compound, symmetry, functional, remark, mixing energy relative to SiGe and SnGe in the F4̄3m structure [meV/atom]
SnSi₃Ge₄, P4̄3m, PW91, -, 38.66
Sn₃SiGe₄, P4̄3m, DFT (LDA), doubtful: it includes the strain energy of another functional's geometry, 26.10
SnSiGe₂, P4̄m2, GFN1-xTB (tight binding), -, -32.07